Computed values

RPBE gives IrRh (No. 25) a theoretical band gap of 0.0 eV.

In the lab, Ge3N4 (amorphous) shows a static permittivity of 8 (film, vapor deposited, average over growth temperatures). GGA-PBE predicts that Ge3N4 (P31c) has a static dielectric constant of 10.